First-principles data

With RPBE on rescaled r²SCAN geometries, we obtain for the V_Ni–S complex in Ni3Al intermetallic (Pm-3m) (remark: not checked against measurements; run without spin, though r2SCAN would give the crystal moments) a base-10 logarithm of the number of vacancies per host atom needed to bind half of the sulfur atoms at 100 °C of -31.5, a base-10 logarithm of the number of vacancies per host atom needed to bind half of the sulfur atoms at 400 °C of -18.4 and a base-10 logarithm of the number of vacancies per host atom needed to bind half of the sulfur atoms at 800 °C of -12.3.